DFT results

Compound, Space group, Method, Result
C4H6N2O7SSr, P-1, r2SCAN+rVV10, 300 K effective density of valence-band states N_V 2.8e+20 cm^-3; energy separation ΔE to the next valence band 0.19 eV
Mn5 O24 P6 Ti1, "P1, triclinic", r2SCAN+U, 300 K effective density of valence-band states N_V 9e+19 cm^-3; VB1–VB2 splitting in the spin channel of the VBM 0.24 eV; absolute VBM↑–VBM↓ separation 0.15 eV
Mn(SO₄)(OH)·2H₂O, "P2₁/c, monoclinic", r2SCAN+U+rVV10, 300 K effective density of valence-band states N_V 4.8e+20 cm^-3; VB1–VB2 splitting in the spin channel of the VBM 0.00 eV; absolute VBM↑–VBM↓ separation 0.87 eV
Fe1 Ga1 Ni1 O4, "Imma, orthorhombic", r2SCAN+U, 300 K effective density of valence-band states N_V 3.2e+19 cm^-3; VB1–VB2 splitting in the spin channel of the VBM 0.05 eV; absolute VBM↑–VBM↓ separation 0.74 eV